compound  space group  functional  Debye temperature (elastic) [K]  measured
Sr2NaAsI2  P-6m2  DFT-PBEsol  167.1  -
Ba3Si2  P43212  PBE+D3(BJ)  198.8  -
WMn  Pm-3m  MACE-MPA-0 (machine-learned potential)  313.8  -
MgSrO2  Pnma  rigid-ion Morse (force field)  405.1  -
CuTa  P-6m2  DFT (LDA)  268.4  -
Al3NAs2  I-4m2  DFT (r2SCAN)  485.4  -
ordered Mg0.5Hg0.5S  R3m  vdW-DF-cx  190.4  -
In6NP5  C222  GFN1-xTB (tight binding)  264.1  -
In3P2As  P3m1  r2SCAN+rVV10  282.6  -
In2GaAl2P5  Cm  MACE-MPA-0 (machine-learned potential)  377.3  -
Cs3IBr2  P-6m2  PBEsol+D3(BJ)  98.52  -
Ge  -  DFT-PBE  332.1  Debye temperature 360 K (3-layer polytype, calorimetric, fitted where Cm = half of 3R)